{"compound": "tetragonal magnesium fluoride (110) on top of cubic ScPdSb(110)", "method": "r²SCAN+rVV10 with HSE06 band edges", "ΔEv (MgF₂ relative to ScPdSb) [eV]": -7.44, "ΔEc (MgF₂ relative to ScPdSb) [eV]": 1.80}
{"compound": "tetragonal InGaSb₂(001) [zincblende (100)] on top of cubic indium arsenide (100), coincidence cell 3", "method": "r²SCAN+rVV10 with dielectric-dependent hybrid r²SCAN band edges", "remark": "not checked against measurements", "ΔEv (InGaSb₂ relative to InAs) [eV]": 0.66, "ΔEc (InGaSb₂ relative to InAs) [eV]": 0.43}
{"compound": "tetragonal AlGaAs₂(100) [zincblende (110)] on top of rhombohedral barium titanate (112̄0)", "method": "r²SCAN+rVV10 with HSE06 band edges", "ΔEv (AlGaAs₂ relative to BaTiO₃) [eV]": 3.49, "ΔEc (AlGaAs₂ relative to BaTiO₃) [eV]": 1.57}
{"compound": "titanium dioxide (110) [P4₂/mnm] on top of rhombohedral aluminum carbide (0001)", "method": "r²SCAN+rVV10 with HSE06 band edges", "ΔEv (TiO₂ relative to Al₄C₃) [eV]": -2.51, "ΔEc (TiO₂ relative to Al₄C₃) [eV]": -1.28}
{"compound": "cubic zinc sulfide (100) on top of cubic perovskite rubidium germanium iodide (100)", "method": "r²SCAN+rVV10 with HSE06 band edges", "ΔEv (ZnS relative to RbGeI₃) [eV]": -2.76, "ΔEc (ZnS relative to RbGeI₃) [eV]": 0.28}
{"compound": "tetragonal Ga₂AsP(001) [zincblende (100)] on top of tetragonal indium sulfide (001)", "method": "r²SCAN+rVV10 with HSE06 band edges", "ΔEv (Ga₂AsP relative to In₂S₃) [eV]": 0.73, "ΔEc (Ga₂AsP relative to In₂S₃) [eV]": 0.55}
{"compound": "monoclinic boron carbide (010) on top of monoclinic lutetium niobate (010)", "method": "r²SCAN+rVV10 with HSE06 band edges", "ΔEv (B₄C relative to LuNbO₄) [eV]": 2.85, "ΔEc (B₄C relative to LuNbO₄) [eV]": 1.43}
{"compound": "orthorhombic calcium metaborate (001) on top of cubic strontium chloride (110)", "method": "r²SCAN+rVV10 with HSE06 band edges", "ΔEv (CaB₂O₄ relative to SrCl₂) [eV]": 0.17, "ΔEc (CaB₂O₄ relative to SrCl₂) [eV]": 0.74}